| compound | system | method | remark | result |
|---|---|---|---|---|
| gas-phase reaction Mo(OiPr)6 → Mo(OH)(OiPr)5 + propene | - | r²SCAN-D4//PBE0-D3(BJ) | not checked against measurements | ΔrH(298 K) 77.2 kJ mol⁻¹ |
| gas-phase reaction AlH(CH3)F → AlH(CH3) + F | - | r²SCAN-D4//PBE0-D3(BJ) | not checked against measurements | heat of reaction, ΔH, at 298 K 652.8 kJ mol⁻¹ |
| gas-phase reaction Si(CH3)3(N(CH3)2) → Si(CH2)(CH3)(N(CH3)2) + CH4 | - | r²SCAN-D4//PBE0-D3(BJ) | not checked against measurements | heat of reaction, ΔH, at 298 K 196.7 kJ mol⁻¹ |
| gas-phase reaction CHF3 → CHF2 + F | - | optB88-vdW//PBE0-D3(BJ) | not checked against measurements | heat of reaction, ΔH, at 298 K 528.3 kJ mol⁻¹ |
| exchange reaction ZrCl<sub>4</sub>(g) + Zn(C<sub>2</sub>H<sub>5</sub>)<sub>2</sub>(g) → Zr(C<sub>2</sub>H<sub>5</sub>)Cl<sub>3</sub>(g) + Zn(C<sub>2</sub>H<sub>5</sub>)Cl(g) | - | CCSD(T)//ωB97X-D3(BJ) | not checked against measurements | reaction enthalpy ΔH<sub>r</sub> (298 K) 22.8 kJ mol⁻¹ |
| the gas-phase reaction Al(CH3CH(CH2)CH3)2(hfac) → Al(CH3CH(CH2)CH3)(CH3CHCH2)(hfac) + CH3 | hfac: hexafluoroacetylacetonate | RPBE//PBE0-D3(BJ) | not checked against measurements | heat of reaction, ΔH, at 298 K 228.9 kJ mol⁻¹ |
| gas-phase reaction CF2CCHCCF → CFCCHCCF + F | - | rev-vdW-DF2//PBE0-D3(BJ) | not checked against measurements | heat of reaction, ΔH, at 298 K 481.7 kJ mol⁻¹ |
| gas-phase reaction NbCl5 + H2O → NbCl4(OH) + HCl | - | PBE0-D3(BJ) | not checked against measurements | ΔrH(298 K) 3.1 kJ mol⁻¹; reaction entropy ΔS<sub>r</sub> (298 K, 1 bar) 10 J/(mol K) |